r²SCAN predicts that a MnTa₄W(100) slab (P4/mmm, #123) (outermost layer half a layer of Ta₂W, subsurface Ta₂Mn) has an E_vac − EF of 3.48 eV. r²SCAN predicts that a (001) slab of cobaltite (AsCoS) (outermost layer S, subsurface Co) has an E_vac − EF of 5.06 eV.